Calculated properties

| formula | case | method | remark | core-level Rh 3d5/2 binding energy (from the Fermi level, calibrated to one measured line) [eV] | core-level Rh 3d5/2 binding-energy shift (relative to the substrate's own line) [eV] |
|---|---|---|---|---|---|
| bare Rh(111) | surface Rh atom (bonded to 9 Rh, and to Cl of the adsorbate; level with the adsorbate-free surface's top heavy atom; one of 10 alike) beside reacted GeCl4 (split into Ge (on Rh) and 4 × Cl (on Rh)), coverage 1.01 per nm² | RPBE ΔSCF on r2SCAN+rVV10 geometries | its lab check passed, but had no case like this; other products may be lower | 306.97 | -0.25 |